Calculated properties

Q: What does r2SCAN+rVV10 shifted to the HSE06 gap give for K₂Rh₂NpSe₆ [#12]?
A: The refractive index approximately perpendicular to (001) at a wavelength of 589 nm is 2.94, the RI at 589 nm (vibration direction 3° from a) is 3.97 and the refractive index n along [010] at λ = 589 nm is 4.15.

Q: What does r2SCAN+rVV10 shifted to the HSE06 gap give for Ba3S4I2 [C2/c]?
A: The refractive index at 34° from [001] at a wavelength of 589 nm is 2.11, the RI at 589 nm (vibration direction 46° from a) is 2.23 and the refractive index n along [010] at λ = 589 nm is 2.23.

Task: estimate the r2SCAN+rVV10 shifted to the HSE06 gap result for K₂GaSbBr₆ [#146].
Answer: index of refraction at 589 nm for light polarized perpendicular to the c-axis 2.73 and real part of the refractive index for E ∥ c at 589 nm 2.75

Q: What does r2SCAN+U shifted to the HSE06 gap give for low-temperature tetragonal La₂NiO₄?
A: The index of refraction at 589 nm for light polarized perpendicular to the c-axis is 2.17 and the real part of the refractive index for E ∥ c at 589 nm is 2.23.

Q: What does r2SCAN shifted to the HSE06 gap give for Na₂TlPuO₆ [#14]?
A: The n (λ = 589 nm, E nearly ⊥ bc) is 2.29, the refractive index at 5° from [001] at a wavelength of 589 nm is 2.34 and the refractive index n along [010] at λ = 589 nm is 2.39.

Task: estimate the r2SCAN shifted to the HSE06 gap result for lithium copper pyrophosphate [#15].
Answer: refractive index n along [010] at λ = 589 nm 1.57, refractive index at 14° from [001] at a wavelength of 589 nm 1.58 and RI at 589 nm (vibration direction 11° from a) 1.59

Q: What does r2SCAN shifted to the HSE06 gap give for Fr₃NbF₇ [#8]?
A: The RI at 589 nm (vibration direction 14° from a) is 1.55, the refractive index n along [010] at λ = 589 nm is 1.55 and the refractive index at 19° from [001] at a wavelength of 589 nm is 1.56.

Task: estimate the r2SCAN shifted to the HSE06 gap + spin-orbit coupling result for Na2AcScTe4 [P2/m].
Answer: refractive index approximately perpendicular to (001) at a wavelength of 589 nm 2.86, refractive index n along [010] at λ = 589 nm 3.29 and RI at 589 nm (vibration direction 3° from a) 3.40

Q: What does r2SCAN shifted to the HSE06 gap give for CsCO₂F [#11]?
A: The refractive index at 18° from [001] at a wavelength of 589 nm is 1.38, the RI at 589 nm (vibration direction 38° from a) is 1.46 and the refractive index n along [010] at λ = 589 nm is 1.53.

Q: What does r2SCAN+rVV10 shifted to the HSE06 gap give for C₆H₁₂N₂O₈ [#14]?
A: The RI at 589 nm (vibration direction 30° from a) is 1.52, the refractive index n along [010] at λ = 589 nm is 1.57 and the refractive index at 12° from [001] at a wavelength of 589 nm is 1.60.

Q: What does r2SCAN+rVV10 shifted to the HSE06 gap give for Rb₂CdPH [#11]?
A: The refractive index approximately perpendicular to (001) at a wavelength of 589 nm is 2.38, the RI at 589 nm (vibration direction 4° from a) is 2.48 and the refractive index n along [010] at λ = 589 nm is 3.00.

Q: What does r2SCAN shifted to the HSE06 gap give for zircon dysprosium vanadate?
A: The index of refraction at 589 nm for light polarized perpendicular to the c-axis is 2.02 and the real part of the refractive index for E ∥ c at 589 nm is 2.20.

Q: What does r2SCAN shifted to the HSE06 gap give for Sr₇ZrN₆ [#60]?
A: The refractive index n along [100] at λ = 589 nm is 2.63, the refractive index n along [010] at λ = 589 nm is 2.62 and the real part of the refractive index for E ∥ c at 589 nm is 2.60.

Task: estimate the r2SCAN+rVV10 shifted to the HSE06 gap result for K₂PuBr₂Cl₄ [#12].
Answer: refractive index n along [010] at λ = 589 nm 1.79, refractive index at 16° from [001] at a wavelength of 589 nm 1.81 and RI at 589 nm (vibration direction 21° from a) 1.90

Task: estimate the r2SCAN+rVV10 shifted to the HSE06 gap result for ZnInGaTeSe₃ [#1].
Answer: RI at 589 nm (vibration direction 55° from a) 2.96, refractive index n at 32° from [010] (λ = 589 nm) 3.03 and refractive index at 17° from [001] at a wavelength of 589 nm 3.07

Task: estimate the r2SCAN+U shifted to the HSE06 gap result for alpha-MnMoO4-type chromium vanadate.
Answer: refractive index at 30° from [001] at a wavelength of 589 nm 2.25, refractive index n along [010] at λ = 589 nm 2.37 and RI at 589 nm (vibration direction 47° from a) 2.39

Q: What does r2SCAN+rVV10 shifted to the HSE06 gap give for Ba4Hf3S10 [I4/mmm]?
A: The index of refraction at 589 nm for light polarized perpendicular to the c-axis is 2.97 and the real part of the refractive index for E ∥ c at 589 nm is 2.93.

Task: estimate the r2SCAN shifted to the HSE06 gap result for Tl₂PbMo₂O₈ [#166].
Answer: index of refraction at 589 nm for light polarized perpendicular to the c-axis 2.23 and real part of the refractive index for E ∥ c at 589 nm 2.21

Task: estimate the r2SCAN+U shifted to the HSE06 gap result for ZnNi₂AsO₆ [#1].
Answer: refractive index n at 54° from [010] (λ = 589 nm) 2.26, refractive index at 15° from [001] at a wavelength of 589 nm 2.82 and RI at 589 nm (vibration direction 16° from a) 3.24

Task: estimate the r2SCAN+rVV10 shifted to the HSE06 gap result for CuZrI₆ [#5].
Answer: refractive index at 28° from [001] at a wavelength of 589 nm 2.10, RI at 589 nm (vibration direction 17° from a) 2.12 and refractive index n along [010] at λ = 589 nm 2.30

Q: What does r2SCAN+U shifted to the HSE06 gap give for Mn₃TiSb₂(PO₄)₆ [#1]?
A: The refractive index n at 42° from [010] (λ = 589 nm) is 1.91, the n (λ = 589 nm, E nearly ⊥ bc) is 1.95 and the refractive index at 43° from [001] at a wavelength of 589 nm is 2.46.

Task: estimate the r2SCAN+U+rVV10 shifted to the HSE06 gap result for PbCdMn₂Br₈ [#10].
Answer: refractive index at 41° from [001] at a wavelength of 589 nm 2.15, RI at 589 nm (vibration direction 42° from a) 2.16 and refractive index n along [010] at λ = 589 nm 2.17

Q: What does r2SCAN+rVV10 shifted to the HSE06 gap give for KCu₂VBr₈ [#2]?
A: The refractive index n at 9° from [010] (λ = 589 nm) is 1.47, the RI at 589 nm (vibration direction 19° from a) is 2.14 and the refractive index at 30° from [001] at a wavelength of 589 nm is 2.19.

Q: What does r2SCAN shifted to the HSE06 gap give for ScTiTaO₆ [#102]?
A: The index of refraction at 589 nm for light polarized perpendicular to the c-axis is 2.25 and the real part of the refractive index for E ∥ c at 589 nm is 2.37.